InTaF6 (P2/c, No. 13) was studied in DFT-r2SCAN, where its modulus of rigidity (G) equals 6 GPa and its E-modulus equals 15 GPa.

Cs6RbSiAs7S15 (P1, No. 1) was studied in r2SCAN+rVV10, where its modulus of rigidity (G) equals 6 GPa and its E-modulus equals 16 GPa.

VWHg (Pbcm, No. 57) was studied in DFT-r2SCAN, where its modulus of rigidity (G) equals 56 GPa and its E-modulus equals 147 GPa.

Within r2SCAN+U, MgV2Si4O10(OH)F (P1, No. 1) is found to have a modulus of rigidity (G) of 26 GPa and an E-modulus of 67 GPa.

SiTe (P2_1/c, No. 14) was studied in r2SCAN+rVV10, where its modulus of rigidity (G) equals 16 GPa and its E-modulus equals 40 GPa.

Within DFT-r2SCAN, BaRuO3 (Cmcm, No. 63) is found to have a modulus of rigidity (G) of 73 GPa and an E-modulus of 187 GPa.

MnZr3Se7 (P-3, No. 147) was studied in r2SCAN+rVV10, where its modulus of rigidity (G) equals 28 GPa and its E-modulus equals 69 GPa.

Re2ZnAl (P4mm, No. 99) was studied in DFT-r2SCAN, where its modulus of rigidity (G) equals 120 GPa and its E-modulus equals 303 GPa.